Calculated properties

Q: What does SCAN give for AgPb (P4/mmm) ((1+1) SL)?
A: The resistivity times mean free path, ρλ (along c) is 11.00 10⁻¹⁶ Ω m².